Simulation summary

formula & space group & functional & plasma frequency [eV] & rms Fermi velocity [×10⁵ m/s] & resistivity times mean free path [×10⁻¹⁶ Ω m²] & lowest plasma frequency [eV] & highest plasma frequency [eV] & resistivity times mean free path along best axis [×10⁻¹⁶ Ω m²] \\
\hline
MgIr$_{2}$Si & P4/mmm, #123 & DFT (r2SCAN) & 5.87 & 7.35 & 11.9 & 5.77 & 6.07 & 8.52 \\